{"compound": "monoclinic RuYCa₂O₆", "space_group": "C2/m", "method": "SevenNet-0 (machine-learned potential)", "remark": "not the ground state", "formation energy per atom [eV atom⁻¹]": -2.45}
{"compound": "monoclinic Sn₈Au₂Pd₃Ag", "space_group": "Pm", "method": "PET-OMat-S (machine-learned potential)", "formation energy per atom [eV atom⁻¹]": -0.29}
{"compound": "cubic RhCoCr₄", "space_group": "F4̄3m", "method": "PBEsol", "volume per atom [Å3/atom]": 11.5}
{"compound": "tetragonal SnVO₄", "space_group": "I4₁md", "system": "parallel spin alignment", "method": "LDA", "remark": "doubtful: the cell isn't fully relaxed", "volume per atom [Å3/atom]": 10.8}